We ran LAK on r2SCAN geometries on In-site-doped In<sub>2</sub>O<sub>3</sub> (Ia-3) with [Mn]/([Mn] + [In]) = 3.12% (9.5×10²⁰ cm⁻³) (periodically repeated neutral dopants, site with 6 O neighbors and point symmetry 2, r2SCAN lattice constants of the pristine host, no SOC) (remark: not checked against measurements; another form is close in energy, and other methods may prefer it) and found that its mean energy of the majority-spin Mn d level in the conduction band (above the valence band edge) is 2.71 eV, its bottom of the majority-spin Mn d level in the conduction band (above the valence band edge) is 2.69 eV, its top of the majority-spin Mn d level in the conduction band (above the valence band edge) is 2.73 eV, its filling of the majority-spin Mn d level in the conduction band is 0.0 % and its share on Mn of the majority-spin Mn d level in the conduction band is 61 %.